Compound  Case  Method  Remark  Initial-state contribution to the O 1s binding energy shift from the average over O atoms in the defect-free film [eV]  Initial-state contribution to the O 1s binding energy shift, referenced to the same atom with no defect present [eV]
amorphous InGaZnO4 with a low mass density of 5.53 g cm⁻³  O atom (bonded to 1 In, 1 Ga and 2 Zn; to 2 In, 1 Ga and 1 Zn without the defect; 3.43 Å from the defect) at an O vacancy (charge +2; the missing O was bonded to 1 In, 1 Ga and 1 Zn; nearest metals Ga at 2.0 Å, Zn at 2.1 Å, In at 2.3 Å, Ga at 2.6 Å and Ga at 3.3 Å)  r2SCAN meta-GGA  not checked against measurements; a learned potential made the glass; includes a lasting rearrangement of the glass; without the cell's charged background, about 0.2 eV higher per unit of positive charge; with the core hole its sign may differ  0.28  0.00